Computed values

[r2SCAN] Fe3Si5 (I4/mcm): formation energy = 0.21 eV per atom
[r2SCAN+rVV10] YCu5S4 (Pnma): formation energy = -0.74 eV per atom
[r2SCAN] NaRu2O4 (Pnma): formation energy = -1.29 eV per atom
[r2SCAN] GaGe3N5 (C2/m): formation energy = -0.20 eV per atom
[r2SCAN+rVV10] triclinic yttrium metaborate (P-1): formation energy = -3.01 eV per atom
[r2SCAN+U] orthorhombic CuNi2PtO5 (Imma): formation energy = -0.94 eV per atom
[r2SCAN+U] monoclinic InTiO3 (P2/m): formation energy = -2.49 eV per atom
[r2SCAN] Li2CrTi3N6 (Pm): formation energy = -1.33 eV per atom
[r2SCAN+rVV10] CuInSn2SiN4 (Pm): formation energy = -0.24 eV per atom
[r2SCAN+rVV10] monoclinic titanium oxyfluoride (P21/c): formation energy = -3.46 eV per atom
[r2SCAN+rVV10] monoclinic Ta4SnAs5 (C2/m): formation energy = -0.52 eV per atom
[r2SCAN] rhombohedral SrPtSe2 (R-3): formation energy = -1.12 eV per atom